Calculated properties

an unsupported 6-cation-layer (100) slab cleaved from ferroelectric o-Hf0.5Zr0.5O2 (Pca21) (c as the polar axis, Hf layers alternating with Zr layers, each surface carrying 4 adsorbed H2O per 26 Å²) was studied in r2SCAN+rVV10 (remark: not checked against measurements), where its mean Bader charge of H2O bound to no cations (at the polarization's positive face) equals 0.00 e.